Calculated properties

crystal & symmetry & system & functional & remark & result \\
\hline
orthorhombic Mg2 O1 Se1 & Pmmn & missing O atom (V_{O}), growth conditions giving the lowest defect formation energy & r²SCAN with HSE06 band edges & further charges may be stable & E_form at the VBM (q = +2) -1.98 eV; E_form at the VBM (q = +1) -0.87 eV; E_form at the VBM (q = 0) 0.98 eV \\
monoclinic Bi₂O₂Se (bismuth oxyselenide) & C2/c & O on the Se site (O_{Se}), growth conditions giving the lowest defect formation energy & r²SCAN+rVV10 with HSE06 band edges & further charges may be stable & E_form at the VBM (q = +2) -0.72 eV; E_form at the VBM (q = 0) 0.62 eV \\